DFT results

FSG (SiOF) with 7 at.% F (modeled as Si36F8O68), reaction Si-F + HF → Si-F + HF of one molecule with one Si-F bond, bond with min. ETS among those tested by r2SCAN on r2SCAN+rVV10 geometries (remark: barely checked against measurements; the glass is a bond-switching model; probably about 0.2 eV too low, to judge by coupled cluster on molecules) → energy barrier relative to the most stable pre-reaction complex at the bond 1.44 eV
loss of hydrogen from SiH3N(C(CH3)(NCH3))(CH3)* to form SiH2N(C(CH3)(NCH3))(CH3)* and H* on the Si-terminated (111) facet of CoSi2 by rev-vdW-DF2 (remark: not checked against measurements) → reaction energy for separately adsorbed reactants and products -1.58 eV
3C-SiC [F-43m], Zr on C's site, charge +2, Zr relaxed off the site, like an interstitial beside a vacancy, no free-carrier scattering, 1e20 defects/cm³ by r2SCAN + T-matrix and Boltzmann transport (remark: this method missed its lab check on dopants that give free carriers; the defect's scattering is probably a little low; may not be converged in the phonon mesh) → lattice thermal conductivity at 300 K with defect scattering from force-constant changes only 199 W m⁻¹ K⁻¹
wz-AlN, (0001) film, biaxial in-plane strain of +3% by DFT (PBEsol) (remark: not checked against measurements) → static relative permittivity εr normal to c at constant strain 8.83, static dielectric constant along c at fixed strain 10.56
Ru(0001) at a terrace loading of 4.0 Cl/nm², etch step *RuOCl2 + *Cl → RuOCl3(g) (the Ru is an adatom, and takes Cl from the terrace), surface unit cell of 1.01 nm² by r2SCAN+rVV10 (remark: not checked against measurements) → E_rxn to the adsorbed product state 0.42 eV, reaction energy to the most stable adsorbed product state found -0.07 eV
amorphous SiO2 with 4.1 OH per nm², etch step (*O)3SiF + HBr(g) → (*O)2SiBrF + *OH (HBr breaking the Si-O back bond), at the Si that starts bonded to F at 1.56, O at 1.61, O at 1.62 and O at 1.63 Å, whose 1.63 Å bond breaks, 1.45 nm² cell by RPBE//r2SCAN+rVV10 (remark: r2SCAN+rVV10 missed its lab check on barriers; one patch of a glass that a learned potential made; one site of one small amorphous model; the surface is metastable, as it has a lower form) → activation energy Ea with respect to the adsorbed reactant state 1.12 eV, relative TS energy (separated reactants = 0) 1.14 eV, activation energy of the reverse reaction 1.87 eV
amorphous Ga-Zn oxide (Ga:Zn = 1:2), Zn atom (bonded to 4 O; 3.47 Å from the defect) at an O vacancy holding one H (charge -1; as H on metal; the missing O was bonded to 2 Ga and 1 Zn; nearest metals Zn at 1.6 Å, Ga at 1.8 Å, Zn at 3.0 Å, Ga at 3.2 Å and Zn at 3.3 Å) by r2SCAN meta-GGA (remark: not checked against measurements; a learned potential made the glass; metals trap two of the electrons, and in HSE06 such forms are almost never as stable as charge +1; without the cell's charged background, about 0.2 eV higher per unit of positive charge; with the core hole its sign may differ) → Zn 1s binding energy shift without final-state effects, relative to the Zn average in the defect-free film -0.04 eV, initial-state Zn 1s core-level shift (CLS) from the same atom's binding energy in the pristine structure -0.10 eV
the gas-phase dissociative ionization e⁻ + GaMe(NCO) → Ga(NCO)⁺ + CH3 + 2 e⁻ by PBE0-D3(BJ)//ωB97X-D3(BJ) (remark: not checked against measurements) → thermochemical threshold at 0 K 10.69 eV
Ni migration along the Σ9 (221)[1-10] symmetrical tilt grain boundary in fcc Cu by RPBE (remark: the same calculation in r2SCAN missed its lab check) → total activation energy for diffusion along [1-10] 0.99 eV, total activation energy for diffusion along [11-4] 0.99 eV, activation energy in the easiest direction minus the bulk value -0.98 eV, segregation-corrected activation energy difference, Qgb + E_seg − Q_bulk (easiest direction) -0.99 eV
β-Si3N4(0001) bearing 6.0 NH2 groups and 6.0 NH groups per nm², reaction N-Hf(NMe2)3* + N2H4 → N-Hf(NMe2)2(NHNH2)* + HNMe2 (co-reactant's ligand exchange; following N-H* + Hf(NMe2)4 → N-Hf(NMe2)3* + HNMe2; the grafted Hf is bonded to one NH and one NH2 of the surface), surface cell area 1.50 nm² by r2SCAN+rVV10 → transition-state Bader charge of the reacting Hf atom 2.48 e, transition-state Bader charge of the reacting H atom 0.49 e
polar orthorhombic (Pca21) ZrO2 with Ca on 3.12% of the cation sites and compensating vacancies on 1.56% of the O sites, (001) film at -1% biaxial strain, one quasi-random Zr31CaO63 cell, uniform polarization reversal with oxygen crossing the cation planes, through Pbcm by DFT-LDA (remark: not checked against measurements) → polarization switching barrier 137.9 meV per formula unit, total energy change on polarization reversal with the dopant configuration frozen -0.1 meV per formula unit, Psp (half the switching charge along c) 65.4 μC/cm2
polar orthorhombic (Pca21) Hf0.5Zr0.5O2 with S on 6.25% of the anion sites, σ = 0, single SQS configuration, Hf16Zr16O60S4 by DFT-LDA (remark: not checked against measurements) → a-axis lattice parameter 5.275 Å, lattice parameter b 5.040 Å, c 5.050 Å
P21/c Hf0.5Zr0.5O2 with 18.8% of the cations replaced by Y, charge-balanced by O vacancies at 4.69% site concentration, σ = 0, single SQS configuration, Hf13Zr13Y6O61 by DFT (PBEsol) (remark: not checked against measurements) → ⟨ε∞⟩ 4.86
polar orthorhombic HfO2 [Pca21, orthorhombic], Hf-site vacancy, M_tot = 0 μ_B at q = -2, M_tot = 1 μ_B at q = -3, metastable state at q = -3 by HSE06 hybrid DFT (remark: a lower electronic state was found; one charge is never the lowest (negative U); one vibration describes it poorly; such barriers missed their lab check, and real ones can be far lower) → ΔEb for hole capture, q = -3 (classical, from potential energy curves along the configuration coordinate) 0.31 eV
CH adlayer on Si-terminated NiSi2(111), 1.15 nm² surface supercell by rev-vdW-DF2 (remark: the surface itself rearranges; lies above a mixture of thinner and denser layers in rev-vdW-DF2) → φ (coverage 3.5 nm⁻²) 4.47 eV, mean net charge per adsorbate from Bader analysis, coverage 3.5 per nm² -1.50 e
bixbyite In2O3 [Ia-3], Ca on In's site, charge +1, spin 1, on the In site with 6 O at a mean 2.18 Å, about Ci symmetry, nucleus: In with 6 O at 2.14 to 2.20 Å, 2.15 Å from the atom with the most spin, mean of 2 alike by PBEsol on HSE06 geometries (remark: a lower, rearranged state exists) → ¹¹⁵In nuclear quadrupole coupling constant -83.0 MHz, Voronoi spin population of the atom -0.006 electrons